Simulation summary

When SrPb3Ti4O12 (Amm2) is calculated with optB88-vdW (remark: doubtful: it includes the strain energy of another functional's geometry), the formation energy from the elements is -3.0 eV atom⁻¹.
We ran PBEsol on SrLaAgSTe2 (Cmcm) and found that its formation energy from the elements is -1.4 eV atom⁻¹.